Calculated properties

Sc7Sn3N2 in I4/mmm was studied in r2SCAN, where its average interband contribution to Im(ε) in the 800–2500 nm range equals 22.
Within r2SCAN, Ti5GaSb3 in P63/mcm is found to have an average interband contribution to Im(ε) in the 800–2500 nm range of 43.